Computed values

1. Mn adatom on a freestanding 2H-MoS2 monolayer: rev-vdW-DF2 (remark: such values missed their lab check) (+1/+2) CTL above the VBM -0.27 eV, (+1/+2) CTL below the CBM 2.00 eV, position of the +2/+1 defect transition level relative to E_vac -6.43 eV